Computed values

With r2SCAN-D4/SMD//B3LYP-D4 with 12 explicit outer waters, we obtain for the solution-phase equilibrium C2H3O2⁻ + [Ru(C2H3O2)(H2O)5]²⁺ ⇌ [Ru(C2H3O2)2(H2O)4]⁺ + H2O (solvent: water) (ligand, in any protonation state: acetate) (remark: the same calculation in ωB97M-V/SMD missed its lab check; the method's mean absolute error on like measurements is 1.9 log units; a structure keeps a stray imaginary mode) a log10 K_assoc at T = 25 °C of 4.8.
With PBE0-D3(BJ)/SMD//B3LYP-D4 with 12 explicit outer waters, we obtain for the reaction of [Sn(H2O)5]²⁺ with C2H3N3 in water to give [Sn(C2H3N3)(H2O)3]²⁺ and 2 H2O (ligand, in any protonation state: 1,2,4-triazole) (remark: the same calculation in ωB97M-V/SMD missed its lab check; the method's mean absolute error on like measurements is 2.2 log units) a log10 K_assoc at T = 25 °C of -0.1.
With ωB97M-V/C-PCM//B3LYP-D4 with no outer waters, we obtain for aqueous complex formation ([Ni(H2O)6]^2+ + HPO4^2- = [Ni(HPO4)(H2O)5] + H2O) (ligand, in any protonation state: phosphate) (remark: the same calculation in ωB97M-V/SMD missed its lab check) a log10 K_assoc at T = 25 °C of 22.8.
With r2SCAN-D4/SMD//B3LYP-D4 with no outer waters, we obtain for the aqueous complexation reaction [La(H2O)9]³⁺ + H2PO4⁻ = [La(H2PO4)(H2O)8]²⁺ + H2O (ligand, in any protonation state: phosphate) (remark: the same calculation in ωB97M-V/SMD missed its lab check; the method's mean absolute error on like measurements is 8.8 log units) a log10 K_assoc at T = 25 °C of 4.5.
With r2SCAN-D4/SMD//B3LYP-D4 with no outer waters, we obtain for the aqueous equilibrium [Cu(H2O)4]⁺ + CH4N2S ⇌ [Cu(CH4N2S)(H2O)3]⁺ + H2O (ligand, in any protonation state: thiourea) (remark: the same calculation in ωB97M-V/SMD missed its lab check; the method's mean absolute error on like measurements is 8.8 log units) a log10 K_assoc at T = 25 °C of 10.8.
Calculations on the formation of [Ag(S2O3)(H2O)]⁻ from [Ag(H2O)5]⁺ and S2O3²⁻ in aqueous solution with release of 4 H2O (ligand, in any protonation state: thiosulfate) with ωB97M-V/C-PCM//B3LYP-D4 with no outer waters (remark: the same calculation in ωB97M-V/SMD missed its lab check; a structure keeps a stray imaginary mode) yield a log10 K_assoc at T = 25 °C of 13.2.
Calculations on [CeF3(H2O)5]+ + F- = [CeF4(H2O)4] + H2O (aqueous) with ωB97M-V/SMD//B3LYP-D4 with 12 explicit outer waters (remark: this method missed its lab check; the method's mean absolute error on like measurements is 1.8 log units) yield a log10 K_assoc at T = 25 °C of 4.6 and a standard Gibbs free energy of reaction at 25 °C of -26.0 kJ mol⁻¹.
Calculations on the aqueous complexation reaction [Co(H2O)6]³⁺ + H3SiO4⁻ = [Co(H3SiO4)(H2O)5]²⁺ + H2O (ligand, in any protonation state: silicate) with ωB97M-V/SMD//B3LYP-D4 with no outer waters (remark: this method missed its lab check; the method's mean absolute error on like measurements is 8.1 log units) yield a log10 K_assoc at T = 25 °C of 20.5 and a standard Gibbs free energy of reaction at 25 °C of -116.8 kJ mol⁻¹.